Computed values

At the r²SCAN level, AgInZrTe3 in P21/m shows an atomic volume of 30.1 Å³ per atom. According to PBEsol, GaPtPd5La2 in Cm, #8 has an atomic volume of 18.5 Å³ per atom.